La6CoPb2 (Amm2), (001) surface; r²SCAN; surface energy per unit area: 0.8 J/m2
MgAu2 (Cmcm), (131) face; the study of adsorption in HSE06+D4 (starting from r²SCAN's structures); ΔE_ads of H (HSE06-D4): -0.08 eV; adsorption energy E_ads of CO calculated using HSE06 with the D4 dispersion correction: -0.37 eV; HSE06-D4 adsorption energy of H relative to that of CO: 0.29 eV
LiNi2Ga (I4/mmm), (100) face, no spin; r²SCAN; electron work function: 4.1 eV
Zr5Ge2 (C2/c); r²SCAN; bulk modulus: 114 GPa
Tl4V2O7 (P-3m1), (0001) face; HSE06, as a correction to r²SCAN; electron affinity χ calculated with HSE06: 1.82 eV; ionization energy I from DFT-HSE06: 5.27 eV
Sc2ZnN (Cmcm); PBEsol; ⟨γ⟩_Wulff: 1.51 J/m2; surface area fraction of the dominant form on the equilibrium crystal shape: 45 %; equilibrium crystal shape (ECS) flatness: 1; particle elongation (Gibbs–Wulff construction): 1.09; ECS sphericity: 0.90; ΔEf (5 nm particle): -1.025 eV atom⁻¹
Ni8Zn (I4/mmm); r²SCAN+rVV10; bulk modulus: 216 GPa
PrLuSe3 (Cmcm); r²SCAN+rVV10; D_calc: 7.06 g/cm^3; energy relative to competing phases: -8 meV per atom